Simulation summary

crystal, case, theory, remark, transition level below conduction band (0/-2) [eV]
"O interstitial defect in amorphous InGaZnO₄, cooling rate = 3 K/ps", average over sites, HSE06 (relaxed in HSE06), "a learned potential made the glass; not checked against measurements, and a related check on crystals missed; the RPA puts such levels lower in energy", 0.97